Computed values

Within r2SCAN+U, LaNiF5 [C2/c, monoclinic] is found to have an electrons per atom (filled shells, La 5d) of 0.9, a band centre from the valence band top (filled shells, La 5d) of -3.21 eV, an electrons per atom (filled shells, La 4f) of 0.2, a band centre from the valence band top (filled shells, La 4f) of -2.46 eV, an electrons per atom (filled shells, Ni 3d) of 8.1 and a band centre from the valence band top (filled shells, Ni 3d) of -1.42 eV. Ca3Au8Bi [R3m] was studied in DFT (r2SCAN), where its electrons per atom (filled shells, Au 5d) equals 9.8, its band centre from the Fermi level (filled shells, Au 5d) equals -4.68 eV, its electrons per atom (filled shells, Bi 6s) equals 1.9, its band centre from the Fermi level (filled shells, Bi 6s) equals -10.88 eV, its electrons per atom (filled shells, Bi 6p) equals 4.0 and its band centre from the Fermi level (filled shells, Bi 6p) equals -2.58 eV. FrRb2Au3Sb2 [R-3m] was studied in r2SCAN+rVV10, where its electrons per atom (filled shells, Sb 5p) equals 4.2 and its band centre from the valence band top (filled shells, Sb 5p) equals -1.72 eV. Within DFT (r2SCAN), Ce2Hf2O5Se2 [I4/mmm, tetragonal] is found to have an electrons per atom (filled shells, O 2p) of 4.9, a band centre from the valence band top (filled shells, O 2p) of -5.44 eV, an electrons per atom (filled shells, Se 4p) of 4.6 and a band centre from the valence band top (filled shells, Se 4p) of -3.09 eV.